DFT results

r2SCAN+rVV10 predicts that a free-standing (010) slab of polar orthorhombic (Pca21) ZrO2 with 6 cation layers (Ps ∥ c, clean 2×1 surface supercell, 2 Y_Zr and 1 V_O per 54 Å² cell, placed in the central layers) (remark: not checked against measurements; the doped film is only metastable) has an effective coordination number averaged over Y sites of 7.05, a mean yttrium bond length ⟨d⟩ of 2.301 Å, an average Bader effective charge of Y of 2.25 e, a shortest Y–Y distance of 4.88 Å, a shortest Y–V_O distance of 1.78 Å and a mean bond-vector change far from the dopant atoms of 0.11 Å.